Computed values

compound & case & functional & remark & length of the shortest adsorbate-to-surface O-Co bond [Å] & largest change in O-H bond length on adsorption [Å] \\
\hline
OH adsorbed on Co(0001) bearing a monolayer H overlayer in fcc hollows & coverage 1.19 per nm², intact & r2SCAN+rVV10 & at best metastable, as a reacted form is lower in r2SCAN+rVV10; a bond of the surface opens & 2.00 & -0.013 \\